Simulation summary

PBEsol on HSE06 geometries predicts that N on O's site next to Ti on Mg's site in MgO (Fm-3m) (charge +2, spin 1/2, about C2v symmetry) has a net unpaired spin on all magnesium atoms combined of 0.04 electrons, a net unpaired spin on all nitrogen atoms combined of 0.59 electrons, a net unpaired spin on all oxygen atoms combined of 0.39 electrons and a net unpaired spin on all titanium atoms combined of -0.02 electrons.